{"formula": "third intermediate in the aqueous cleavage of the Si-Si bond of SiF3-SiF3 (a cluster model of silicon) by HF2⁻", "case": "3 further explicit waters, etchant at 1 mol/L, associative path; at this point: with the bond broken and a new group on the center", "xc": "B3LYP-D4/C-PCM", "Si-Si bond distance (bond to the leaving group) [Å]": 4.514}
{"formula": "first-formed intermediate of Si-Si bond scission in SiF₃-Si(OH)₃ (cluster model of silicon) by F⁻ in aqueous solution", "case": "3 further explicit waters, etchant at 1 mol/L, associative path; at this point: adduct", "xc": "B3LYP-D4/C-PCM", "Si-Si bond distance (bond to the leaving group) [Å]": 2.338}